CaO (100) [Fm3̄m]/Ga₂AsP (001) [P4̄m2] [zincblende (100)] heterojunction; r2SCAN+rVV10 with HSE06 band edges; valence offset (film less substrate): -3.15 eV; conduction offset (film less substrate): 0.403 eV
In₀.₅Ga₀.₅As₀.₉₃₇₅Sb₀.₀₆₂₅/Al₀.₆₈₇₅Ga₀.₃₁₂₅As₀.₃₇₅Sb₀.₆₂₅, coherently strained to (001)-oriented InP; HSE06+SOC; electron barrier from the first layer into the second: 1.01 eV; hole barrier from the first layer into the second: -0.181 eV; calculated first layer's gap: 0.562 eV; calculated second layer's gap: 1.39 eV
ScPt (110) [Pm3̄m] deposited on SnO₂ (110) [P4₂/mnm], lattice match 3; r2SCAN+rVV10; shortest distance across: 2.20 Å; interface dipole: -1.93 eV
hexagonal AlBeCuS₇Si₂ [P6₁]; r2SCAN; calculated least direct gap: 2.09 eV
MgI₂ (0001) [P3̄m1]/GaAs (110) [F4̄3m] heterojunction, lattice match 3; r2SCAN+rVV10 with HSE06 band edges; valence offset (film less substrate): -1.60 eV; conduction offset (film less substrate): 1.23 eV
Rh (100) [Fm3̄m] deposited on 4H SiC (101̄0); r2SCAN+rVV10 (remark: this method failed a lab check: work of separation); work of separation: 3.99 J/m²
P42/mnm IrO2(110) on Fm-3m RbCl(100); r2SCAN+rVV10 with HSE06 band edges (remark: this method failed a lab check: a barrier's change between two metals on one substrate); electron barrier: 3.21 eV; hole barrier: 3.09 eV
CaF₂ (111) [Fm3̄m] deposited on MgTi₂O₅ (001) [Cmcm]; r2SCAN+rVV10; work of separation: 0.685 J/m²; shortest distance across: 1.97 Å; interface dipole: 0.373 eV
GeO₂ (100) [P4₂/mnm]/AlO₂H (100) [Pnma] heterojunction; r2SCAN+rVV10 with HSE06 band edges; valence offset (film less substrate): -0.162 eV; conduction offset (film less substrate): -4.26 eV
I41/amd TiO2(101) on Fm-3m Na2Te(110); r2SCAN+rVV10 with HSE06 band edges; valence offset (film less substrate): -2.73 eV; conduction offset (film less substrate): -1.86 eV
NaMgF₃ (001) [Pnma] deposited on Sr₃P₂O₈ (011̄2) [R3̄m]; r2SCAN+rVV10; work of separation: 1.06 J/m²; shortest distance across: 2.08 Å; interface dipole: 1.23 eV
W (110)/Ti₂N (101) (anti-rutile structure) interface; r2SCAN+rVV10; work of separation: 3.78 J/m²; work of adhesion (at most twice the metal's surface energy): 3.78 J/m²; contact angle: 91.9 degrees; spacing: 2.08 Å